Simulation summary

Formula	Symmetry	Theory	Formation energy [eV atom⁻¹]
triclinic Ag2Hg2Sc2TeS5	P1	HSE06	-0.88